Simulation summary

Calculations on a (01-15)-oriented surface of N₄ScYZr₂ in No. 166 with r²SCAN yield a WF of 2.37 eV.
Calculations on the (110) surface of BeGeN2 in I-42d with r2SCAN+rVV10 yield a surface energy per unit area of 2.56 J/m2.
Calculations on TiP-type HfAs in P63/mmc with phonons alone in r2SCAN, at 300 K yield an electronic mean free path ℓ at room temperature calculated with r²SCAN of 7.8 nm.
With r²SCAN, we obtain for cristobalite-type BPO4 in I-4 an E_form of -2.47 eV atom⁻¹.